Task: estimate the DFT (r2SCAN) result for hexagonal Ti$_4$SnC$_2$P [No. 187].
Answer: volume-normalised absorption cross-section of a small spherical particle in water over 400–700 nm 13 μm²/μm³ and volume-normalised absorption cross-section of a small spherical particle in water over 700–1350 nm 4.4 μm²/μm³

Q: What does r2SCAN+rVV10 give for rhombohedral NiS$_2$ [No. 166]?
A: The optical reflectivity R at 450 nm is 47 %, the optical reflectivity R at 550 nm is 54 %, the optical reflectivity R at 633 nm is 54 % and the optical reflectivity R at 650 nm is 53 %.